Simulation summary

formula  symmetry  functional  formation energy per atom [eV per atom]
monoclinic TiSi3Ge4  Pm  PET-OMat-S (machine-learned potential)  0.12